{"formula": "FeSc₂Mg", "sg": "#123", "case": "-2% biaxial strain in the (001) plane", "xc": "HSE", "remark": "doubtful", "density of states within about 0.2 eV of the Fermi energy [states/eV per atom]": 0.171, "mean Fermi speed [10⁵ m/s]": 3.681}
{"formula": "B20 PtAl", "sg": "P213", "case": "+1.5% uniaxial strain along [110], other dimensions held", "xc": "HSE", "density of states within about 0.2 eV of the Fermi energy [states/eV per atom]": 0.159, "strain-induced change in total energy [meV per atom]": 3.056, "σ (uniaxial, tension positive) [GPa]": 4.488}